DFT results

Task: estimate the PBEsol+DMFT result for GaAlCr12Ge2 (No. 202).
Answer: largest lasting moment of a d shell in the paramagnet 0.164 μB, largest instantaneous moment of a d shell 1.969 μB and mass enhancement of the quasiparticles 1.284

Task: estimate the PBEsol+DMFT result for Au9MnTaHf (No. 139).
Answer: largest lasting moment of a d shell in the paramagnet 3.862 μB and largest instantaneous moment of a d shell 3.917 μB

Task: estimate the PBEsol+DMFT result for PdK2H3Br (No. 38).
Answer: largest lasting moment of a d shell in the paramagnet 0.021 μB and largest instantaneous moment of a d shell 0.688 μB

Q: What does PBEsol+DMFT give for Al8Pt7Ru (No. 221)?
A: The largest lasting moment of a d shell in the paramagnet is 0.224 μB, the largest instantaneous moment of a d shell is 1.376 μB and the mass enhancement of the quasiparticles is 1.072.